Computed values

Compound  System  Method  Remark  Result
the gas-phase reaction Hf(MeCp)2(CH3)2 + SiH3OH → Hf(OSiH3)(MeCp)2(CH3) + CH4  second reactant: a molecular model of a lone silanol, in its smallest model; surface modeled: silica  transition-state theory with Eckart tunneling on r²SCAN-D4//ωB97X-D3(BJ)  not checked against measurements  log10 k at 100 °C (high-pressure limit, k in cm³ molecule⁻¹ s⁻¹) -17.1; log10 k at 200 °C (high-pressure limit, k in cm³ molecule⁻¹ s⁻¹) -16.9; log10 k at 300 °C (high-pressure limit, k in cm³ molecule⁻¹ s⁻¹) -16.8; log10 k at 400 °C (high-pressure limit, k in cm³ molecule⁻¹ s⁻¹) -16.7
Sn(CH3)4 + SiH4 → Sn(SiH3)(CH3)3 + CH4 (silylation, gas phase)  -  transition-state theory with Eckart tunneling on PBE0-D3(BJ)//ωB97X-D3(BJ)  not checked against measurements  log10 k at 100 °C (high-pressure limit, k in cm³ molecule⁻¹ s⁻¹) -46.3; log10 k at 200 °C (high-pressure limit, k in cm³ molecule⁻¹ s⁻¹) -39.2; log10 k at 300 °C (high-pressure limit, k in cm³ molecule⁻¹ s⁻¹) -34.4; log10 k at 400 °C (high-pressure limit, k in cm³ molecule⁻¹ s⁻¹) -31.0
the gas-phase oxidative addition PtCl2(CO) + CH3OH → PtH(CH3O)Cl2(CO)  -  transition-state theory with Eckart tunneling on CCSD(T)//ωB97X-D3(BJ)  the same calculation in ωB97M-V missed its lab check on rates; may be far slower at low pressure; the pair may be trapped as a complex; its basis overbinds saddles with such heavy atoms, so the barrier is probably too low  log10 k at 100 °C (high-pressure limit, k in cm³ molecule⁻¹ s⁻¹) -23.6; log10 k at 200 °C (high-pressure limit, k in cm³ molecule⁻¹ s⁻¹) -21.6; log10 k at 300 °C (high-pressure limit, k in cm³ molecule⁻¹ s⁻¹) -20.3; log10 k at 400 °C (high-pressure limit, k in cm³ molecule⁻¹ s⁻¹) -19.4
the gas-phase reaction H2O + cyclo[OSiH2OSiH2] → HOSiH2OSiH2OH  second reactant: a molecular model of a siloxane ring of two Si; surface modeled: silica  transition-state theory with Eckart tunneling on r²SCAN-D4//ωB97X-D3(BJ)  not checked against measurements  log10 k at 100 °C (high-pressure limit, k in cm³ molecule⁻¹ s⁻¹) -18.2; log10 k at 200 °C (high-pressure limit, k in cm³ molecule⁻¹ s⁻¹) -17.1; log10 k at 300 °C (high-pressure limit, k in cm³ molecule⁻¹ s⁻¹) -16.3; log10 k at 400 °C (high-pressure limit, k in cm³ molecule⁻¹ s⁻¹) -15.7
the gas-phase ligand exchange SnCl2 + Si2H6 → SnHCl + SiH3SiH2Cl  -  transition-state theory with Eckart tunneling on PBE0-D3(BJ)//ωB97X-D3(BJ)  not checked against measurements  log10 k at 100 °C (high-pressure limit, k in cm³ molecule⁻¹ s⁻¹) -23.4; log10 k at 200 °C (high-pressure limit, k in cm³ molecule⁻¹ s⁻¹) -21.5; log10 k at 300 °C (high-pressure limit, k in cm³ molecule⁻¹ s⁻¹) -20.3; log10 k at 400 °C (high-pressure limit, k in cm³ molecule⁻¹ s⁻¹) -19.4
the gas-phase reaction HfCpCl3 + Si(NH2)(OSiH3)3 → Hf(NH2)CpCl2 + SiCl(OSiH3)3  second reactant: a molecular model of an amino group on oxide; surface modeled: silicon oxynitride  transition-state theory with Eckart tunneling on r²SCAN-D4//ωB97X-D3(BJ)  not checked against measurements; another of the model's groups binds in the highest saddle, which may lie too low  log10 k at 100 °C (high-pressure limit, k in cm³ molecule⁻¹ s⁻¹) -25.1; log10 k at 200 °C (high-pressure limit, k in cm³ molecule⁻¹ s⁻¹) -23.9; log10 k at 300 °C (high-pressure limit, k in cm³ molecule⁻¹ s⁻¹) -23.1; log10 k at 400 °C (high-pressure limit, k in cm³ molecule⁻¹ s⁻¹) -22.5
gas-phase ligand-exchange reaction ScCl3 + SiH2Cl2 → ScHCl2 + SiHCl3  -  transition-state theory with Eckart tunneling on r²SCAN-D4//ωB97X-D3(BJ)  not checked against measurements; in ωB97M-V at 300 °C it's limited by the products' separation, so only an upper bound  log10 k at 100 °C (high-pressure limit, k in cm³ molecule⁻¹ s⁻¹) -27.8; log10 k at 200 °C (high-pressure limit, k in cm³ molecule⁻¹ s⁻¹) -23.7; log10 k at 300 °C (high-pressure limit, k in cm³ molecule⁻¹ s⁻¹) -21.1; log10 k at 400 °C (high-pressure limit, k in cm³ molecule⁻¹ s⁻¹) -19.2
gas-phase reaction RuO4 + SiH(OSiH3)3 → RuH(O)3(OSi(OSiH3)3)  second reactant: a molecular model of a hydride; surface modeled: silica  transition-state theory with Eckart tunneling on PBE0-D3(BJ)//ωB97X-D3(BJ)  not checked against measurements  log10 k at 100 °C (high-pressure limit, k in cm³ molecule⁻¹ s⁻¹) -32.0; log10 k at 200 °C (high-pressure limit, k in cm³ molecule⁻¹ s⁻¹) -28.4; log10 k at 300 °C (high-pressure limit, k in cm³ molecule⁻¹ s⁻¹) -26.0; log10 k at 400 °C (high-pressure limit, k in cm³ molecule⁻¹ s⁻¹) -24.3
bimolecular oxidative-addition reaction between IrCl(CO)3(g) and H2(g) producing IrH2Cl(CO)3(g)  -  transition-state theory with Eckart tunneling on PW6B95-D3(BJ)//ωB97X-D3(BJ)  the same calculation in ωB97M-V missed its lab check on rates; may be far slower at low pressure  log10 k at 100 °C (high-pressure limit, k in cm³ molecule⁻¹ s⁻¹) -20.8; log10 k at 200 °C (high-pressure limit, k in cm³ molecule⁻¹ s⁻¹) -18.9; log10 k at 300 °C (high-pressure limit, k in cm³ molecule⁻¹ s⁻¹) -17.7; log10 k at 400 °C (high-pressure limit, k in cm³ molecule⁻¹ s⁻¹) -16.8
gas-phase protolysis CoCp(CO)2 + HCl → CoCl(CO)2 + CpH  -  transition-state theory with Eckart tunneling on ωB97M-V//ωB97X-D3(BJ)  this method missed its lab check on rates; needs a change of spin, so may be far slower  log10 k (k in cm³ molecule⁻¹ s⁻¹, 100 °C, triplet path, high-pressure limit) -19.9; log10 k (k in cm³ molecule⁻¹ s⁻¹, 200 °C, triplet path, high-pressure limit) -18.3; log10 k (k in cm³ molecule⁻¹ s⁻¹, 300 °C, triplet path, high-pressure limit) -17.2; log10 k (k in cm³ molecule⁻¹ s⁻¹, 400 °C, triplet path, high-pressure limit) -16.4
the gas-phase reaction Si(CH3)3(N(CH3)2) + Si(OCH3)(OSiH3)3 → Si(CH3)3(OCH3) + Si(OSiH3)3(N(CH3)2)  second reactant: a molecular model of a methoxy group; surface modeled: silica  transition-state theory with Eckart tunneling on PBE0-D3(BJ)//ωB97X-D3(BJ)  not checked against measurements; part of the path wasn't followed, so the barrier may be higher  log10 k at 100 °C (high-pressure limit, k in cm³ molecule⁻¹ s⁻¹) -30.1; log10 k at 200 °C (high-pressure limit, k in cm³ molecule⁻¹ s⁻¹) -27.9; log10 k at 300 °C (high-pressure limit, k in cm³ molecule⁻¹ s⁻¹) -26.3; log10 k at 400 °C (high-pressure limit, k in cm³ molecule⁻¹ s⁻¹) -25.2
the gas-phase oxidative addition IrH(CO)3 + NH3 → IrH2(NH2)(CO)3  -  transition-state theory with Eckart tunneling on r²SCAN-D4//ωB97X-D3(BJ)  the same calculation in ωB97M-V missed its lab check on rates; may be far slower at low pressure  log10 k at 100 °C (high-pressure limit, k in cm³ molecule⁻¹ s⁻¹) -29.0; log10 k at 200 °C (high-pressure limit, k in cm³ molecule⁻¹ s⁻¹) -25.8; log10 k at 300 °C (high-pressure limit, k in cm³ molecule⁻¹ s⁻¹) -23.6; log10 k at 400 °C (high-pressure limit, k in cm³ molecule⁻¹ s⁻¹) -22.0